DFT-r2SCAN predicts that CaBaHfZrO6 (space group Pm) (+3% uniaxial strain along [100], other dimensions held) (remark: doubtful) has a m_h* (harmonic average over directions) of 1.983 m_e.